DFT-r2SCAN predicts that a V_N–O complex near the Si3N4/polar Al0.25Ga0.75N interface (depth 1.4 Å in a-Si3N4 from interface 2 with the N face (000-1) of Al0.25Ga0.75N) (remark: one site in one model; the same calculation in HSE06 missed its lab check) has a thermodynamic charge transition level ε(+1/-1) referenced to the Al0.25Ga0.75N valence band maximum of 2.58 eV. DFT-r2SCAN predicts that an Al vacancy near the interface of a SiO2 layer on the polar faces of Al0.25Ga0.75N (interface 1 (SiO2 against metal-polar (0001) Al0.25Ga0.75N), 3.1 Å into Al0.25Ga0.75N, bonded to 4 N) (remark: one site in one model; the same calculation in HSE06 missed its lab check) has a thermodynamic charge transition level ε(0/-1) referenced to the Al0.25Ga0.75N valence band maximum of 0.79 eV. DFT-r2SCAN gives an N vacancy near the interface of Al2O3 on Al0.25Ga0.75N(0001) (1.5 Å into the Al0.25Ga0.75N from interface 1, the Ga face, (0001), of Al0.25Ga0.75N against Al2O3) (remark: one site in one model; one charge is only metastable; the defect moves or rebonds away from this site; the same calculation in HSE06 missed its lab check) a thermodynamic charge transition level ε(+1/0) referenced to the Al0.25Ga0.75N valence band maximum of 3.55 eV and a thermodynamic charge transition level ε(+1/-1) referenced to the Al0.25Ga0.75N valence band maximum of 3.16 eV.